Ge substituting for Al in LaCo4Al [P-6m2] (1 in 6) was studied in hybrid DFT (HSE06) (remark: doubtful: the cell isn't fully relaxed), where its substitution energy equals -2.68 eV.
The (010) surface of Ga2PSb [Cm] (8.2 Å film) was studied in DFT-PBEsol, where its electron affinity equals 4.10 eV.
Within HISS+SOC, the (10-10) surface of Y2Pt4InGa [P-3m1] (11.5 Å film) is found to have a calculated band gap of 0.00 eV.
Within DFT (r2SCAN), BaPtAl2 [Cmcm, No. 63] is found to have an energy of formation of -0.86 eV per atom.
Within DFT (r2SCAN), a neutral N vacancy (next to 1 Ge and 3 Si) in SnGe2Si3N8 [Imm2] (28-atom cell, from the pure elements) is found to have a defect formation energy of 4.40 eV.
Within hybrid DFT (HSE06), Fe(Mn) in orthorhombic perovskite potassium trifluoromanganate [Pnma, No. 62] (1 in every 8 substituted) (remark: not the ground state) is found to have a substitution energy of 0.96 eV.
The (100) surface of YCuAs2 [I4/mmm] (9.6 Å film) was studied in hybrid DFT (HSE06), where its work function equals 4.42 eV.
Within PBEsol+SOC, the Ti2Mn3Si (10-10) surface [P63/mmc, No. 194] (4.1 Å thick film) is found to have a net moment of 0.61 μB per atom.
Within DFT (r2SCAN), S(Te) (3-fold site) in RuFeTe4 [P2/m, No. 10] (1 in every 16 substituted) is found to have a substitution energy of 0.20 eV.
Within r2SCAN+D3(BJ), a sheet of In7GaSe5S3 [Pm] (1 layer) is found to have a mean distance to the nearest neighbour of 2.542 Å, a height between the outermost atoms of 5.462 Å, a lattice constant a of 3.923 Å and a lattice constant b of 13.60 Å.
Within SCAN, Sc substituting for Te (site 1 of 3) in alpha-As2Te3 [C2/m] (1 in 18) (remark: doubtful: it includes the strain energy of another functional's geometry) is found to have a substitution energy of -0.73 eV.
Within SOGGA, Cd(Al) in vanadium aluminium carbide MAX phase [P63/mmc, No. 194] (1 in every 8 substituted) is found to have a density of states within about 0.4 eV of the Fermi level of 0.552 states/eV per atom.